Simulation summary

Within r²SCAN on r²SCAN+rVV10 geometries, HfS₂(P-3m1):Re_Hf 4.17%, 6.2×10²⁰ cm⁻³ (bulk layered crystal, periodic array of neutral dopants, at the undoped r2SCAN+rVV10 lattice, no spin-orbit coupling) (remark: not checked against measurements) is found to have a change in VBM energy due to doping, with the host atom cores as reference of 0.000 eV, a spectral weight retained by the valence band edge of 95 %, a projection of the VBM state onto Re of 1.1 %, a valence band edge spin splitting (minority minus majority) of 0.012 eV, a CBM energy of the doped crystal relative to the pristine CBM, after alignment at the host cores of -0.051 eV and a band-unfolding weight of the CBM state of 64 %.
Within TASK on r²SCAN geometries, V-substituted SnO₂ (P42/mnm, Sn-site dopant fraction x = 4.17%, N_V = 1.1×10²¹ cm⁻³) (periodic array of neutral dopants, at the undoped r2SCAN lattice, no spin-orbit coupling) (remark: not checked against measurements) is found to have a theoretical mean energy of the second-lowest majority-spin in-gap impurity band relative to the VBM of 2.38 eV, a theoretical bottom of the second-lowest majority-spin impurity band in the gap above the valence band edge of 2.30 eV, a theoretical E_top of the second-lowest majority-spin gap impurity band, referenced to E_V of 2.45 eV, a filling of the second-lowest majority-spin impurity band in the gap of 0.0 %, a V projection of the second majority-spin impurity band up from the bottom of the gap of 83 % and a projected weight on the vanadium dopant's neighbours of the second-lowest majority-spin impurity band in the band gap of 13 %.
Within r²SCAN ΔSCF on r²SCAN+rVV10 geometries, a Cl atom (in Cl3Ti; bonded to Ti, and to Zr of the surface; Cl-Ti 2.36 Å, Cl-surface Zr 2.72 Å) of the adsorbed product of the step O-H* + TiCl4 → O-TiCl3* + HCl on ZrO₂(-111) (monoclinic, hydroxylated, bridging OH at 4.5 nm⁻²) (coverage 0.75 per nm²) (remark: its lab check passed, but had no case like this; the product may have lower forms) is found to have a Cl 2p3/2 BE (vs. E_vac of the adsorbate-free surface, one-point calibration to experiment) of 203.91 eV.
Within HSE06 ΔSCF on r²SCAN+rVV10 geometries, a C atom (in a molecule with no bond to the surface; bonded to 3 H and C; one of 3 alike) of intact adsorbed B(OEt)3 on α-cristobalite SiO2(101) with 4.9 single silanols per nm² (coverage 0.61 per nm²) (remark: its lab check passed, but had no case like this) is found to have a C 1s BE (vs. E_vac of the adsorbate-free surface, one-point calibration to experiment) of 290.73 eV.